Simulation summary

rev-vdW-DF2 run on CCHCHCHCC adsorbed on Mo(111) finished: minimum bond length from adsorbed-species carbon to surface molybdenum = 2.08 Å, r_max(C–C), adsorbate-internal bonds = 1.45 Å, longest C–H bond in the adsorbed species = 1.10 Å